DFT results

With r2SCAN, we obtain for the (102)[010] symmetric tilt grain boundary in C11b WSi2 (remark: a lower structure may exist) a minimum Si-Si internuclear distance of 2.25 Å, a shortest silicon-tungsten distance of 2.46 Å and a minimum W-W internuclear distance of 3.02 Å.
Calculations on an ordered alloy with Ge on 1 of 32 Si sites in Si [Fd-3m] (neutral Si31Ge cell of symmetry I-43m, in tension along [111], other stresses relaxed) with r2SCAN yield a min. Si-Si distance at max. stress (neighbors defined at zero strain) of 2.38 Å, a longest Si–Si bond length at peak stress (bonds as defined in the unstrained crystal) of 2.76 Å, a smallest silicon–germanium separation at maximum stress between atoms that were neighbours at zero strain of 2.43 Å and a length of the longest original Si–Ge bond at the stress maximum of 2.79 Å.